Calculated properties

With SevenNet-0 (machine-learned potential), we obtain for Ni3Pd3Co2Ge8 in Pm a modulus of rigidity (Hill average) of 26.43 GPa, a polycrystalline Young's modulus (Hill) of 74.28 GPa, a Poisson's ratio (Voigt–Reuss–Hill average) of 0.405, a longitudinal acoustic velocity (polycrystalline average) of 4.413 km s⁻¹, a transverse wave speed c_T in a polycrystalline solid of 1.762 km s⁻¹ and an elastic Debye temperature θ_D of 243.4 K.
With PET-OMat-S (machine-learned potential), we obtain for V3TiO8 in Pmmm a modulus of rigidity (Hill average) of 105.2 GPa, a polycrystalline Young's modulus (Hill) of 272.9 GPa, a Poisson's ratio (Voigt–Reuss–Hill average) of 0.297, a longitudinal acoustic velocity (polycrystalline average) of 9.121 km s⁻¹, a transverse wave speed c_T in a polycrystalline solid of 4.904 km s⁻¹ and an elastic Debye temperature θ_D of 746.9 K.
With SevenNet-0 (machine-learned potential), we obtain for CrTa5C3Si3 in Cm a modulus of rigidity (Hill average) of 62.81 GPa and a polycrystalline Young's modulus (Hill) of 171.6 GPa.
Calculations on Na3As-type trisodium phosphide with CHGNet 0.3.0 (machine-learned potential) yield a modulus of rigidity (Hill average) of 8.77 GPa, a polycrystalline Young's modulus (Hill) of 23.87 GPa, an elastic tensor component C11 of 45.30 GPa, an elastic tensor component C12 of 28.25 GPa, an elastic tensor component C13 of 15.37 GPa and an elastic tensor component C33 of 49.40 GPa.
With PBEsol, we obtain for rock-salt MgSe in Fm-3m a modulus of rigidity (Hill average) of 44.67 GPa, a polycrystalline Young's modulus (Hill) of 109.2 GPa, a total energy per atom referenced to the wurtzite (B4) structure of -44.99 meV per atom, a Poisson's ratio (Voigt–Reuss–Hill average) of 0.222 and a longitudinal acoustic velocity (polycrystalline average) of 5.428 km s⁻¹.
With PET-MAD-S 1.6 (machine-learned potential), we obtain for MgZnSe2 in R-3m (remark: doubtful: the cell is unstable against strain in DFT) a modulus of rigidity (Hill average) of 31.66 GPa, a polycrystalline Young's modulus (Hill) of 82.74 GPa, an elastic tensor component C11 of 120.9 GPa, an elastic tensor component C12 of 51.83 GPa, an elastic tensor component C13 of 41.69 GPa and an elastic tensor component C33 of 130.0 GPa.
Calculations on GaBaBO3F2 in P-62c (on the lattice of BaAlBO3F2) with PBEsol yield a modulus of rigidity (Hill average) of 44.22 GPa, a polycrystalline Young's modulus (Hill) of 113.3 GPa, an elastic tensor component C11 of 173.5 GPa, an elastic tensor component C12 of 83.98 GPa and an elastic tensor component C13 of 47.59 GPa.
Calculations on cubic perovskite rubidium magnesium trifluoride with PBEsol yield a modulus of rigidity (Hill average) of 47.07 GPa, a polycrystalline Young's modulus (Hill) of 116.4 GPa, an elastic tensor component C11 of 130.9 GPa, an elastic tensor component C12 of 45.17 GPa and an elastic tensor component C44 of 50.11 GPa.